Computed values

Crystal & Symmetry & Case & Method & Remark & Result \\
\hline
ZrSnS4 & - & neutral S-on-Sn antisite in a sheet, 36-atom cell & DFT-r2SCAN & doubtful & ionization potential (IP) 6.94 eV \\
NbPt & P4/mmm & neutral H interstitial, 32-atom cell & HISS & - & mean density of states in a window of roughly ±0.4 eV centred on E$_F$ 0.377 states/eV per atom \\
VIr$_3$In$_2$ & P4/mmm, tetragonal & (110) surface, 4.1 Å thick & DFT (LDA) & - & vacuum work function 4.62 eV \\
Ba$_3$ScFe$_2$O$_9$ & P$\bar{3}$m1, trigonal & neutral Ba monovacancy (site 1 of 2), 30-site supercell, all Δμ = 0 relative to the elemental phases & DFT-PBEsol & - & formation energy E$_f$ 8.10 eV \\
Mo$_2$MnCr$_2$Fe & C2/m, monoclinic & - & PET-OMat-S (machine-learned potential) & - & energy of mixing ΔE$_{mix}$ (reference states: Mo$_2$Cr$_3$Fe and Mo$_2$Mn$_3$Fe, both in space group R$\bar{3}$m) -12.69 meV/atom \\
Mg$_3$CuS$_2$Te$_2$ & C2, monoclinic & - & DFT-PBEsol & - & average nearest-neighbor distance around Cu (CN = 2) 2.270 angstrom; average nearest-neighbor distance around Mg (CN = 2) 2.435 angstrom \\
W2CrTeO12 & P1 & - & evGW0@PBEsol & - & calculated widest band gap in the vicinity of the Fermi level 4.260 eV; calculated energy separation between the highest filled and lowest empty states 4.260 eV \\
La$_2$Cu$_3$AuAs$_4$ & C222, orthorhombic & Mn at the Cu position (4-fold site), 1/9 substitution & DFT-r2SCAN & - & a-axis lattice constant 6.315 angstrom; cell length b 6.301 angstrom; lattice parameter c 9.765 angstrom; average of the 4 shortest interatomic distances from the doping site 2.647 angstrom; atomic volume change ΔΩ/Ω$_0$ 0.786 % \\
La$_2$Pt$_3$SnSi$_4$ & P$\bar{4}$m2, tetragonal & neutral Pt on the Si site (site 2 of 3), 30-site supercell, all Δμ = 0 relative to the elemental phases & DFT-r2SCAN & doubtful & formation energy E$_f$ 1.01 eV \\
Mg$_3$Zr & P4/mmm, tetragonal & - & HISS & - & mean density of states in a window of roughly ±0.4 eV centred on E$_F$ 0.462 states/eV per atom \\
SrCa2Te3 & Immm & (010) surface, 6.4 Å film & DFT-PBEsol & - & ionization potential (IP) 4.79 eV \\
EuIrSn$_2$ & Cmcm, orthorhombic & (001) surface, 11.2 Å thick & DFT-HSE06 & - & vacuum work function 4.03 eV \\
La10Ge3As3 & P-62m & - & rev-vdW-DF2 & - & mean density of states in a window of roughly ±0.4 eV centred on E$_F$ 0.950 states/eV per atom \\
Y2Sc3In2N7 & R3m & Zr substituting for Sc (site 3 of 3), 1 in 9 & MS-B86bl & doubtful: it includes the strain energy of another functional's geometry & energy of substitution 0.18 eV \\
CaCuAl & Pnma, orthorhombic & - & PET-OMat-S (machine-learned potential) & - & bulk modulus 57 GPa \\
Ti2V4Pd3 & Fmm2 & - & DFT-HSE06 & doubtful: it includes the strain energy of another functional's geometry & ΔH$_f$ -0.18 eV per atom \\
CsAcTe$_2$ & R$\bar{3}$m, rhombohedral & - & DFT-PBEsol & - & calculated widest band gap in the vicinity of the Fermi level 1.726 eV; calculated energy separation between the highest filled and lowest empty states 1.726 eV \\
LiTl$_2$TiCl$_6$ & - & (10$\bar{1}$0)-cut slab, ~12 Å thick, indexed on the ordered crystal's axes, outermost Cl replaced by I & DFT-r2SCAN & - & electron affinity (EA) 4.19 eV \\
TiFe$_2$Co$_5$ & I4/mmm, tetragonal & - & EAM (force field) & - & modulus of rigidity (Hill average) 59.17 GPa; E$_{VRH}$ 160.2 GPa; elastic modulus C$_{11}$ 308.2 GPa; elastic modulus C$_{12}$ 71.19 GPa; elastic modulus C$_{13}$ 167.8 GPa; elastic modulus C$_{33}$ 213.7 GPa \\
Heusler TiCu$_2$Al & - & (110) surface, 8.4 Å thick & DFT-PBEsol & - & surface energy σ 2.00 J m-2 \\
TaCo$_2$Ga & Fm$\bar{3}$m, cubic & Nb at the Ta position, 1/8 substitution & PBEsol+DMFT & - & largest persistent d-electron local moment in the paramagnet 0.497 μ_B; largest instantaneous d-electron local moment 1.693 μ_B \\
CaLaSi$_2$ & - & (001)-cut slab, ~13 Å thick, indexed on the ordered crystal's axes, outermost Si replaced by Ga & OFR2 & - & mean density of states in a window of roughly ±0.2 eV centred on E$_F$ 0.635 states/eV per atom \\
ilmenite-type NiTiO$_3$ & - & Rh at the Ni position, 1/8 substitution & DFT-HSE06 & not the ground state & calculated widest band gap in the vicinity of the Fermi level 2.366 eV; calculated energy separation between the highest filled and lowest empty states 0.000 eV; total magnetic moment per cell 13 μ_B; maximum site-projected spin moment 1.714 μ_B \\
CoPt$_3$ & R$\bar{3}$m, rhombohedral & (11$\bar{2}$0) surface, 13.6 Å thick & MEAM (force field) & - & surface energy σ 2.21 J m-2 \\
SrPdNiZn & R3m & - & r2SCAN+rVV10 & - & mean density of states in a window of roughly ±0.4 eV centred on E$_F$ 0.477 states/eV per atom \\
W2TiMoS8 & Pmm2 & neutral S vacancy (next to 2 Ti and 1 W), 24-atom cell & r2SCAN+D3(BJ) & doubtful: the average over energy may be far from the value at the Fermi level itself, and can even change the other way & mean density of states in a window of roughly ±0.4 eV centred on E$_F$ 0.155 states/eV per atom \\
MgScCu2Ga2 & P-3m1 & (11-20) surface, 4.2 Å film & DFT-HSE06 & doubtful: it includes the strain energy of another functional's geometry & surface energy σ 1.29 J m-2 \\
YCo$_2$Ge$_2$ & I4/mmm, tetragonal & (100) surface, 3.9 Å thick & DFT-PBEsol & - & vacuum work function 4.32 eV \\
Ta$_4$Ir & I4/m, tetragonal & - & DFT-PBEsol & - & mean density of states in a window of roughly ±0.2 eV centred on E$_F$ 0.587 states/eV per atom \\
TiAl$_3$ & I4/mmm, tetragonal & - & optB88-vdW & - & mean density of states in a window of roughly ±0.4 eV centred on E$_F$ 0.390 states/eV per atom \\
γ-Ni$_2$SiO$_4$ & - & Ir at the Si position, 1/4 substitution & PBEsol+DMFT & - & largest persistent d-electron local moment in the paramagnet 1.865 μ_B; largest instantaneous d-electron local moment 1.905 μ_B \\
Y5PtS4 & I4/mmm & (100) surface, 7.8 Å film & HSEsol & doubtful: it includes the strain energy of another functional's geometry & surface energy σ 1.28 J m-2 \\